DFT results

| Crystal | Space group | System | Functional | Remark | Result | measured |
|---|---|---|---|---|---|---|
| AlGa3P4 | Pmm2 | P_{Ga}^0 defect (site 2 of 2), 32-atom cell, from the pure elements | PBE | - | defect formation energy 2.75 eV | - |
| gallane | Fd-3m | - | HSE06@PBE | - | calculated band gap 1.16 eV | - |
| Al5GaP6 | C222 | V_{P}^0 defect (next to 3 Al and 1 Ga), 24-atom cell | PW91 | doubtful | calculated widest gap near the Fermi level 0.540 eV | - |
| AuMgNa4 | I422 | Li_{Mg} defect, 1 in 4 | PBEsol | - | density of states within about 0.4 eV of the Fermi level 0.389 states/eV per atom | - |
| Ga3Os | P4_2/mnm | - | SevenNet-l3i5 (machine-learned potential) | - | volume 18.4 Å³/atom | - |
| AlGa2N3 | P3m1 | V_{Al}^0 defect (site 1 of 2), 36-atom cell, from the pure elements | MACE-MPA-0+D3(BJ) (machine-learned potential) | - | defect formation energy 8.95 eV | - |
| Al5AsSb4 | R3m | (11-20) surface plane, 8.6 Å film | PBEsol | - | electron affinity 4.27 eV | - |
| Zr6CO | P312 | - | r2SCAN | - | volume 18.6 Å³/atom | - |
| Zn3BeS4 | R3m | Zn_{Be}^0 defect, 32-atom cell, from the pure elements | PBE | doubtful: it includes the strain energy of another functional's geometry | defect formation energy 0.31 eV | - |
| Mg3NiF8 | P2/m | - | WC | doubtful: it includes the strain energy of another functional's geometry | energy of formation -3.05 eV/atom | - |
| In2AlNP2 | P3m1 | (11-20) surface, 3.8 Å film | RPBE | - | calculated smallest direct gap 1.945 eV | - |
| GaAl2In2As5 | C2 | - | TPSS | doubtful: it includes the strain energy of another functional's geometry | energy of formation -0.34 eV/atom | - |
| boron nitride | P-6m2 | 2D sheet, 4 layers | LDA | doubtful | electron affinity 1.99 eV | BN (cubic, F-43m): electron affinity -0.3 eV |
| BaNaP | P-62m | (10-10) surface plane, 6.8 Å film | PBEsol | - | ionization energy 2.63 eV | - |
| AlMg | - | film, in (11-20) orientation,, about 9 Å thick ({110} on the underlying cubic axes), with Pb for the outermost Mg | LDA | - | work function 4.13 eV | - |
| AlGaN2 | P3m1 | Zn_{Al} defect (site 2 of 2), 1 in 8 | PBEsol | - | substitution energy 4.41 eV | - |